## tetragonal anhydrous magnesium chloride (space group P42/mnm, #136), Mg(i)^0, under -1% of biaxial strain in the (001) plane, 24-atom cell, Mg-rich
PET-OMat-S (machine-learned potential) results
defect formation energy: 3.14 eV

## monoclinic Al1 Ga1 S3 (space group C2/m, #12)
GGA-PBEsol results
remark: without LO-TO splitting
highest optical phonon frequency at Γ: 479 1/cm

## TaNbSe8 (space group P422), (100) surface, 11.8 Å film
SevenNet-l3i5 (machine-learned potential) results
γ_surf: -0.07 J/m2

## orthorhombic Co2 Rh1 (space group Immm, #71), (001) facet, 11.5 Å film
GGA-PBEsol results
mean distance to the closest neighbouring atom: 2.469 Å
separation of the film's two opposite outermost atomic planes: 9.975 Å
minimum distance between any two atoms: 2.447 Å

## hexagonal Al1 C2 Ge1 Ti4 (space group P-6m2, #187), Hg(Al), under -1.2% of biaxial strain in the (0001) plane (on the ordered crystal's own axes), 1 in 4
GGA-PBE results
DOS near E_F (about ±0.4 eV): 0.420 states/eV per atom

## triclinic Ba1 Fe2 O8 P2 (space group P-1, #2)
GGA-PBE results
average volume per atom: 12.7 Å³/atom

## tetragonal Al4 Co2 Ni1 Rh1 (space group P4/mmm, #123)
LAK results
DOS near E_F (about ±0.4 eV): 0.322 states/eV per atom
spin polarization near the Fermi level: 8.26 %
largest single-site spin moment (m_max): 0.918 μ_B

## rhombohedral C1 Si1 V2 (space group R-3m, #166), (11-20) facet, 4.3 Å film
GGA-PBEsol results
γ_surf: 2.59 J/m2

## monoclinic Ba3 P4 (space group Cc, #9), Vac(Ba)^0 (site 2 of 2), 28-atom cell, P-rich
PBE+D3(BJ) results
remark: doubtful: it includes the strain energy of another functional's geometry
defect formation energy: 2.07 eV

## rhombohedral B3 In1 P2 Sb2 (space group R3m, #160), (11-20) facet, 9.3 Å film
HSE03 results
theoretical minimum direct band gap: 1.046 eV

## orthorhombic Mg1 O4 Si1 Zn1 (space group I212121, #24), Vac(Si)^0, 28-atom cell
PBE0@PBE results
remark: doubtful
theoretical widest band gap in the vicinity of the Fermi level: 2.751 eV

## HfTiN2 (space group P4/mmm)
PET-MAD-S 1.6 (machine-learned potential) results
enthalpy of formation: -1.93 eV/atom

## monoclinic ordered Hf0.5Ti0.5WO4 (space group P2/m, #10)
SCAN results
DOS near E_F (about ±0.4 eV): 0.509 states/eV per atom

## α-tellurium(IV) oxide
revPBE+D3(BJ) results
theoretical widest band gap in the vicinity of the Fermi level: 2.773 eV
theoretical E_gap (HOMO-LUMO): 2.773 eV
experiment: optical gap 3.5 eV

## rhombohedral O6 Ti3 Y1 (space group R3, #146)
SevenNet-l3i5 (machine-learned potential) results
bulk modulus K: 169 GPa

## orthorhombic Al1 Cu1 Ti2 (space group Pmmm, #47), Ti(Al)^0, 32-atom cell
GGA-PBEsol results
average nearest-neighbor outward relaxation at the defect site: 0.006 Å
largest atomic shift in the host crystal: 0.039 Å